We ran WC on PtPdGe2 (Pmc2_1, no. 26) (remark: doubtful: it includes the strain energy of another functional's geometry) and found that its ΔEf is -0.50 eV atom⁻¹.

When ZrMo2IrSi4 (Pm, no. 6) is calculated with DFT-LDA (remark: doubtful: it includes the strain energy of another functional's geometry), the ΔEf is -0.43 eV atom⁻¹.